## CdSb<sub>2</sub>Sr<sub>2</sub> [Cmc2<sub>1</sub>], uniaxial ε_[001] = +1%, ε<sub>⊥</sub> = 0
r²SCAN results
strain energy: 0.396 meV atom⁻¹
uniaxial stress (+ tensile, − compressive): 0.374 GPa

## YNbSe4 [C2/c]
HSE06 results
cell volume per atom: 24.7 Å^3/atom

## Mg<sub>4</sub>RbSr [F-43m]
r²SCAN results
v<sub>L</sub> (polycrystal): 4.120 km s⁻¹
aggregate shear-wave velocity V<sub>S</sub>: 2.359 km s⁻¹
Debye temperature (elastic): 241.7 K

## SbNS2Cl6 [Immm], at 1.5 GPa
PET-OMat-S+D3(BJ) (machine-learned potential) results
lowest zone-centre optic mode frequency (negative when imaginary): -50.94 1/cm

## NbRhAg2 [P4/mmm]
PET-OMAD-S (machine-learned potential) results
remark: doubtful: the cell is unstable against strain in DFT
single-crystal elastic constant C11: 206.1 GPa
single-crystal elastic constant C12: 221.8 GPa
single-crystal elastic constant C13: 125.7 GPa
single-crystal elastic constant C33: 182.4 GPa
single-crystal elastic constant C44: 38.32 GPa

## BiCaLi [I4/mmm]
r²SCAN results
lowest zone-centre optic mode frequency (negative when imaginary): 49.15 1/cm

## WTiCN [R3m], at 7.5 GPa
PBEsol results
cell volume per atom: 9.7 Å^3/atom

## GeLi<sub>2</sub>S<sub>4</sub>Zn [I-42m]
r2SCANh results
computed smallest valence-to-conduction band gap at the same k-point: 3.353 eV
expt.: GeLi2S4Zn (β, monoclinic, Pc): band gap 3.49 eV

## Au<sub>8</sub>NiPt [P4/m]
EAM (force field) results
G<sub>Hill</sub>: 31.76 GPa
Young's modulus E in the Hill approximation: 89.59 GPa
highest phonon frequency at q = 0 for the cell used in the calculation: 144.9 1/cm
alloy formation enthalpy from the I4/m parent compounds PtAu<sub>4</sub> and NiAu<sub>4</sub>: -3.942 meV atom⁻¹
Poisson's ratio (Voigt–Reuss–Hill average): 0.411
v<sub>L</sub> (polycrystal): 3.344 km s⁻¹

## fcc Ir, ε<sub>biax</sub> = +0.8% in the (111) plane
HSEsol results
density of states within about 0.2 eV of the Fermi energy: 0.729 states/eV per atom
mean Fermi speed: 9.451 10⁵ m/s

## LaPt<sub>2</sub>ScZn [I-4m2]
HSEsol results
lowest zone-centre optic mode frequency (negative when imaginary): 74.22 1/cm

## MoSbZn [I4mm]
PET-OMAD-S (machine-learned potential) results
G<sub>Hill</sub>: 79.86 GPa
Young's modulus E in the Hill approximation: 201.9 GPa
single-crystal elastic constant C11: 208.8 GPa
single-crystal elastic constant C12: 125.7 GPa
single-crystal elastic constant C13: 92.33 GPa
single-crystal elastic constant C33: 245.4 GPa

## Hf3Ag2AuZn6 [Immm]
HSE06 results
computed bandgap energy: 0.00 eV

## Pt3Al [Pm-3m], -1.6% biaxial strain in the (110) plane
LDA results
lowest zone-centre optic mode frequency (negative when imaginary): 102.0 1/cm

## S<sub>5</sub>SeZn<sub>6</sub> [R3m]
Stillinger-Weber (force field) results
cell volume per atom: 20.3 Å^3/atom

## Fe<sub>2</sub>LaO<sub>9</sub>RuSr<sub>2</sub> [P-3m1]
PBEsol results
K<sub>0</sub>: 182 GPa

## CuSbSr [P-6m2]
r²SCAN results
mass per unit volume: 5.730 g/cm³
average nearest-neighbour interatomic distance: 2.868 Å
length of lattice vector a: 4.463 Å
c lattice constant: 4.584 Å
Cu-site bond length averaged over the 3 nearest neighbours: 2.577 Å

## Al<sub>2</sub>Li<sub>2</sub>Se<sub>3</sub>Te [C2]
PBEsol results
remark: without LO-TO splitting
highest-frequency Γ mode without LO–TO splitting: 371 1/cm

## In<sub>3</sub>O<sub>6</sub>Sc [R3]
HSE06 results
average electron effective mass: 0.29 m₀

## W2NiAl3 [R-3m], -1.5% uniaxial strain along [0001]
PBEsol results
density of states within about 0.2 eV of the Fermi energy: 0.404 states/eV per atom
strain energy: 4.107 meV atom⁻¹
uniaxial stress (+ tensile, − compressive): -6.542 GPa

## Ge<sub>2</sub>SeSn<sub>4</sub>Te<sub>5</sub> [P3m1]
PBEsol results
length of lattice vector a: 4.306 Å
c lattice constant: 21.36 Å
mass per unit volume: 6.472 g/cm³
average nearest-neighbour interatomic distance: 2.973 Å

## AgI<sub>2</sub>O<sub>6</sub>Rb [Pm]
HSE06 results
computed smallest valence-to-conduction band gap at the same k-point: 4.077 eV

## As<sub>2</sub>BaCaZn [Cmc2<sub>1</sub>]
PBEsol results
hole conductivity effective mass (directional harmonic mean): 0.249 m₀
highest phonon frequency at q = 0 for the cell used in the calculation: 247.2 1/cm

## BaMgO<sub>8</sub>S<sub>2</sub> [R-3]
PBEsol results
single-crystal elastic constant C33: 66.11 GPa
single-crystal elastic constant C44: 39.54 GPa
Poisson's ratio (Voigt–Reuss–Hill average): 0.239
v<sub>L</sub> (polycrystal): 5.115 km s⁻¹
aggregate shear-wave velocity V<sub>S</sub>: 2.996 km s⁻¹
Debye temperature (elastic): 425.1 K

## CaScZn<sub>4</sub> [Pmmm], ε<sub>biax</sub> = +1% in the (001) plane
PBEsol results
computed bandgap energy: 0.00 eV

## AlCdN<sub>3</sub>Si [P2<sub>1</sub>]
r2SCAN+rVV10 results
computed smallest valence-to-conduction band gap at the same k-point: 3.312 eV

## LaNbGe [P4/nmm]
optB86b-vdW results
density of states within about 0.2 eV of the Fermi energy: 0.831 states/eV per atom

## RbCrF6 [R-3], -3.6% biaxial strain in the (0001) plane, other dimensions held
HSE06 results
remark: doubtful: the cell may not be fully relaxed; without LO-TO splitting
highest-frequency Γ mode without LO–TO splitting: 685 1/cm

## STeZn<sub>2</sub> [P-4m2], +0.8% uniaxial deformation along [001]
r²SCAN results
computed smallest valence-to-conduction band gap at the same k-point: 1.413 eV

## SSc<sub>2</sub>Te<sub>2</sub> [R-3m]
HSE06+D3(BJ) results
remark: doubtful: the gap is so narrow that the bands may be crossed or inverted
computed smallest valence-to-conduction band gap at the same k-point: 1.213 eV

## PtTeSe [P3m1]
HSE06 results
cell volume per atom: 23.4 Å^3/atom

## AuInSb<sub>2</sub> [Pmm2]
HSE12s+SOC results
computed bandgap energy: 0.00 eV